{"formula": "V_O + N near the interface of a-HfO2 on a-InGaZn4O7", "case": "within non-crystalline InGaZn4O7, 0.9 Å from interface no. 2", "xc": "HSE06", "remark": "one site in one model; a metastable level; the glass itself may hold the carrier; includes a wider rearrangement of the stack; this method missed its lab check", "Fermi level above the amorphous InGaZn4O7 VBM at which charge states +3 and +2 have equal formation energy [eV]": 2.08, "Fermi level above the amorphous InGaZn4O7 VBM at which charge states +2 and +1 have equal formation energy [eV]": 2.33, "Fermi level above the amorphous InGaZn4O7 VBM at which charge states +1 and 0 have equal formation energy [eV]": 2.38}